{"formula": "GaAsSe", "sg": "No. 166", "xc": "G0W0@HSE06 with spin-orbit coupling", "signed inversion gap at the G0W0 level (negative when bands are inverted) [eV]": 1.35, "class margin from G₀W₀ quasiparticle energies [eV]": 1.35}
{"formula": "CaB6", "sg": "No. 221", "xc": "G0W0@HSE06 with spin-orbit coupling", "signed inversion gap at the G0W0 level (negative when bands are inverted) [eV]": 0.86, "class margin from G₀W₀ quasiparticle energies [eV]": 0.86}
{"formula": "Pb3MgS4", "sg": "No. 221", "xc": "G0W0@HSE06 with spin-orbit coupling", "signed inversion gap at the G0W0 level (negative when bands are inverted) [eV]": 0.33, "class margin from G₀W₀ quasiparticle energies [eV]": 0.33}